[r2SCAN meta-GGA] hexagonal PaGe in P6₃/mmc: net magnetization = 0.0 μ_B/atom